First-principles data

We ran vdW-DF-C09 on Hf6Fe5Rh [C2/m] and found that its electronic DOS in a window of about ±0.4 eV centered on the Fermi energy is 0.668 states/eV per atom, its spin polarization near the Fermi level is 19.47 % and its maximum site-projected spin moment is 0.285 Bohr magnetons.
We ran HSE06+D3(BJ) on TaCoTe2 [P21/c] and found that its electronic DOS in a window of about ±0.4 eV centered on the Fermi energy is 0.252 states/eV per atom.
We ran MS-PBEl on a Sc substitutional on Ta in TaNb2MoS8 [P-6m2] (site fraction 1/4) and found that its electronic DOS in a window of about ±0.4 eV centered on the Fermi energy is 0.305 states/eV per atom, its spin polarization near the Fermi level is -31.26 % and its maximum site-projected spin moment is 0.575 Bohr magnetons.
We ran GGA-PBEsol on ScTiCu4Al2 [P4/mmm] and found that its electronic DOS in a window of about ±0.4 eV centered on the Fermi energy is 0.324 states/eV per atom.
We ran HISS on Ca3AuSn3Ge2 [P31m] and found that its electronic DOS in a window of about ±0.4 eV centered on the Fermi energy is 0.319 states/eV per atom.
When a Zr substitutional on Al in theta-Al2Cu [I4/mcm] (doped with 3.12% zirconium) is calculated with HSE, the electronic DOS in a window of about ±0.4 eV centered on the Fermi energy is 0.232 states/eV per atom.
When a neutral Al vacancy in RhCuAl2 [Fm-3m] (calculated in a cell of 32 atoms) is calculated with GGA-PBEsol, the electronic DOS in a window of about ±0.4 eV centered on the Fermi energy is 0.366 states/eV per atom.
We ran GGA-PBEsol on a vanadium substitutional on Nb in Ti4Nb4Rh [I4/mmm] (site fraction 1/12) and found that its electronic DOS in a window of about ±0.4 eV centered on the Fermi energy is 1.337 states/eV per atom.